Calculated properties

Formula	Space group	Case	Functional	Remark	c-axis resistivity–mean free path product [10⁻¹⁶ Ω m²]
Au4SnSb	P4mm	-	PBEsol	-	12.84
AgAuIn2	P-3m1	in the unit cell of PdAuIn2	r2SCAN	doubtful	9.761
Ag2ZnCd	I-4m2	on the lattice of Ag2ZnIn	r2SCAN	doubtful	8.863
LaTi2Zn	P4/mmm	in the unit cell of LaSc2Zn	PBEsol	-	20.33
ScAg2Zn3	P6/mmm	in the unit cell of ScPd2Zn3	r2SCAN	-	9.878
Cu2Zn3	P-3m1	in the unit cell of Cu2Al3	PBEsol	-	7.637
Zr2WV3	R-3m	in the unit cell of Zr2WMo3	r2SCAN	-	6.811
TiMoAl	P63/mmc	in the unit cell of TiNbAl	r2SCAN	-	18.18
AgZn5	P-62m	-	r2SCAN	-	11.25
LaCo2Ge2	I4/mmm	-	PBEsol	-	8.743
Mg5Zn	P-6m2	-	PBEsol	-	10.22
TaZnAg	P4/nmm	-	r2SCAN	-	21.99
Ti5Pd	P4/mmm	-	r2SCAN	-	19.25
HfSb2	P4/nmm	-	r2SCAN	-	48.26
HfZr2C2	R-3m	in the unit cell of HfTi2C2	r2SCAN	-	25.20
TiGe	P4/mmm	-	PBEsol	-	13.14
PdInSn	P42/mmc	-	r2SCAN	-	13.88
LiAu2ZnAl	P3m1	-	r2SCAN	-	8.564
SrAlGaGe2	I-4m2	-	PBEsol	-	18.66
Ta2WC2Si	I4mm	-	r2SCAN	-	104.1
InCu3O2	R-3m	at 15 GPa	PBEsol	-	55.43
La2PtRhP2	P-6m2	-	r2SCAN	-	494.9
YAu2Zn3	P6/mmm	in the unit cell of YNi2Zn3	r2SCAN	-	9.595
TiCd2	P4/nmm	on the lattice of TiAg2	PBEsol	-	13.20